Computed values

DD-RSH-CAM gives tetragonal RbCsTe (space group No. 129) (-3% biaxial strain parallel to (001)) a calculated band gap of 3.73 eV.